Simulation summary

ordered Sn0.5Ge0.5O2 (Cmmm, orthorhombic), (001) biaxial strain, ε∥ = +1.5%, ε⊥ = 0 / MACE-MPA-0 (machine-learned potential) / elastic strain energy 5.904 meV/atom / mean biaxial stress (tension positive) 5.411 GPa
Ta3S4 (C2/m, monoclinic), ε_[100] = +2%, uniaxial / PET-OMat-S (machine-learned potential) / elastic strain energy 2.874 meV/atom / longitudinal stress in uniaxial tension (+) or compression (−) 2.618 GPa
TiMo2NiSi4 (Pm, monoclinic), ε_[100] = -3%, uniaxial / SevenNet-0 (machine-learned potential) (remark: doubtful: it relaxed to a cell whose proportions differ from the given one's by over 8%) / elastic strain energy 4.751 meV/atom / longitudinal stress in uniaxial tension (+) or compression (−) -3.657 GPa
Rb4GeS4 (P-43m, cubic), (001) in-plane biaxial strain of -4.5% / PBEsol / elastic strain energy 17.51 meV/atom / mean biaxial stress (tension positive) -2.178 GPa
HfWO4 (P4/mmm, tetragonal), [001] axis strained by +1.5%, remaining dimensions unchanged / MACE-MPA-0 (machine-learned potential) / elastic strain energy 4.021 meV/atom / longitudinal stress in uniaxial tension (+) or compression (−) 7.831 GPa
W2MoO9 (Cmmm, orthorhombic), +3.38% shear deformation between [001] and [100] / PET-MAD-S 1.6 (machine-learned potential) / elastic strain energy 3.188 meV/atom / τ 1.990 GPa
Cs4SeS4 (P-43m), +4.5% biaxial strain in the (111) plane, other dimensions held / PBEsol+D3(BJ) / elastic strain energy 16.47 meV/atom / mean biaxial stress (tension positive) 1.442 GPa
zinc-blende AlP (F-43m), +0.8% biaxial strain in the (001) plane / PET-OMat-S (machine-learned potential) / elastic strain energy 1.016 meV/atom / mean biaxial stress (tension positive) 0.982 GPa